MgCdSi$_2$P$_4$ (Pc) by DFT (r2SCAN) → magnetic moment 0.00 μB/atom